DFT results

[r²SCAN+rVV10//rev-vdW-DF2] reaction H2* → 2 H* on Si-terminated CoSi2(111) precovered with 13.5 Si per nm², supercell area of 1.12 nm² (remark: not checked against measurements): reaction energy E_rxn, non-interacting separate adsorbates = -0.98 eV
[PBEsol ΔSCF on r²SCAN+rVV10 geometries] SiO₂(0001) (α-quartz, 9.7 geminal silanols/nm²), I atom (bonded to Hf; one of 4 alike) of intact adsorbed HfI4, adsorbed at a surface density of 0.70 × 10¹⁴ per cm² (remark: not checked against measurements): ΔEB(I 3d5/2) relative to Hf-bonded I in HfI₄ gas = -1.14 eV
[HSE06 on r²SCAN geometries] reduced-density amorphous InGaZnO₄ (ρ = 5.53 g cm⁻³), Ga atom (bonded to 4 O at 1.83 to 1.90 Å) (the lower in coupling of 2 such), defect-free, melt-quenched sample 5 (remark: such values missed their lab check; a learned potential made the glass): ⁷¹Ga quadrupolar coupling constant C_Q = -16.2 MHz
[LAK on r²SCAN geometries] amorphous mixed oxide of indium, gallium and zinc in the atomic proportions 3:1:2, In atom (bonded to 5 O and 1 H; to 6 O without the defect; 1.96 Å from the defect) at an O vacancy holding one H (charge +1; as H on metal; the missing O was bonded to 2 In, 1 Ga and 1 Zn; nearest metals Zn at 1.8 Å, In at 2.0 Å, In at 2.1 Å, Ga at 2.8 Å and Ga at 3.5 Å) (remark: such values missed their lab check, which had only other elements; a learned potential made the glass): C_Q (e²qQ/h) of ¹¹⁵In = 202 MHz
[r2SCAN] NaCl-type mercury(II) telluride, r2SCAN-optimized geometry (remark: without dispersion, so weakly bound layers or chains may lie too far apart; the lattice has imaginary phonons at 295 K in one or more functionals): areal ballistic conductance for transport normal to the (001) plane = 0.586 ×10¹⁵ S/m², areal ballistic conductance for transport normal to the (110) plane = 0.652 ×10¹⁵ S/m², areal ballistic conductance for transport normal to the (111) plane = 0.668 ×10¹⁵ S/m²
[PW6B95-D3(BJ)//ωB97X-D3(BJ)] gas-phase reaction Si(CH3)3(N(CH3)2) + HOSiH2OSiH2OH → Si(CH3)3(OSiH2OSiH2OH) + HN(CH3)2, second reactant: a molecular model of a pair of neighbouring silanols; surface modeled: silica (remark: not checked against measurements; a proton relay through the neighboring OH wasn't searched, and can be far lower; part of the path wasn't followed, so the barrier may be higher): 298 K activation enthalpy for the singlet channel measured from the separated-reactant asymptote = 21.6 kJ mol⁻¹
[PBEsol at r²SCAN's lattice] rutile TiO2 [P42/mnm], vacancy of O next to interstitial H, charge +1, C2v symmetry (remark: the perfect host has unstable modes in r2SCAN; the H fills the vacancy): mean H–Ti distance over 3 neighbors of the defect H atom in a 78-site cell with one k-point = 2.107 angstrom
[ωB97M-V/SMD//B3LYP-D4] Si-C cleavage by OH⁻(aq) in Si(CH₂SiH₃)₂F-CH₂SiH₃ (cluster model for SiC or SiCO), with 3 extra explicit water molecules and 1 M etchant, via an associative route (remark: this method missed its lab check; the change with temperature is unreliable): ΔG‡ at 80 °C (maximum rise in G from the reactants or any prior minimum) = 113.1 kJ mol⁻¹, log10 of the Eyring rate constant per bond (s⁻¹) at 80 °C and 1 M etchant = -3.9
[HSE06] SiO2 on Si(110), Si atom (bonded to 3 Si at 2.32 Å; 0.0 Å from the defect's centre; 1.3 Å into the Si from the interface) at a Si dangling bond (backed by three Si, a centre of the Pb family) (charge +1; 1.3 Å into the Si from the interface) in a stack (remark: one small model of the interface): net charge on Si from ground-state IAO population analysis = 0.13 e
[rev-vdW-DF2] the reaction AlBr* → Al* + Br* on Al/Sc-terminated Al3Sc(111): Al–Br distance in the transition state, breaking bond = 3.08 angstrom, TS imaginary mode frequency with a frozen slab (absolute value) = 40 1/cm, net Bader charge of the adsorbate at the transition state = -0.45 e, ZPE correction to Ea,fwd = -0.02 eV
[HSE06 on r²SCAN geometries] amorphous form of Ga₂O₃, O atom (bonded to 3 Ga; 3.75 Å from the defect) at an O vacancy (charge +2; the missing O was bonded to 3 Ga; nearest metals Ga at 1.9 Å, Ga at 2.1 Å, Ga at 2.3 Å, Ga at 3.0 Å and Ga at 3.1 Å) (remark: such values missed their lab check; a learned potential made the glass; includes a lasting rearrangement of the glass): ¹⁷O quadrupole coupling C_Q (eQV_zz/h) = 5.61 MHz
[ωB97M(2)//PBE0-D3(BJ)] gas-phase reaction cyclo[CH2CH2CH2CHCH] → cyclo[CH2CHCH2CHCH] + H (remark: not checked against measurements): reaction enthalpy at 298 K = 405.8 kJ mol⁻¹
[HSE06] β-trisilicon tetranitride, Vac(N), charge 0, spin 1/2, on the N site with 3 Si at a mean 1.73 Å, about Cs symmetry, nucleus: Si with 3 N at 1.76 to 1.80 Å, 3.02 Å from the atom with the most spin: integrated spin magnetization in the atom's Voronoi volume = 0.102 electrons, net s-electron spin within the atom's projector augmented-wave sphere = 0.017 electrons, site-projected net spin of p character (PAW sphere) = 0.022 electrons, d-orbital spin population in the atom's PAW sphere = 0.010 electrons
[RPBE] diffusion of the Co vacancy along the coincidence interface of B20 CoSi(001) with TiN(001), 4:9 surface unit cells, twist angle 0°, in-plane strain in TiN of -2.4% and -2.4% (remark: the same calculation in r2SCAN missed its lab check; an idealized interface; not relaxed in its magnetic state; the interface was relaxed in a higher electronic state): [100] migration barrier = 1.85 eV, [010] migration barrier = 2.05 eV
[r2SCAN] boron at the coincidence-lattice interface between Mo(110) and the Si-terminated (111) face of cubic 3C-SiC, one impurity atom per 0.84 nm², near-coincidence match of 6:5 surface cells, in-plane rotation 19.5°, misfit accommodated by straining SiC 2.3% and 0.2% (remark: this method missed its lab check; an idealized interface, with no sites tried inside the SiC; includes a transfer of charge that parted faces wouldn't have): Rice-Wang strengthening energy per solute atom (positive = strengthening, negative = embrittling), solute remaining on the SiC surface = -0.22 eV, change in interfacial work of separation ΔW_sep per area, solute on the SiC side after fracture = -0.04 J/m²
[ωB97M-V/SMD//B3LYP-D4] intermediate in the aqueous cleavage of the Si-Si bond of SiF2-Si on an edge of a ten-atom cage cut from silicon and capped with H, as on a (100) face (a cluster model of silicon) by HF, 3 further explicit waters, etchant at 1 mol/L, associative path; at this point: adduct: Si-Si WBO (bond to leaving group) = 0.90, IAO partial charge of the central Si = 1.25 e, IAO charge q(Si) of the leaving atom = -0.04 e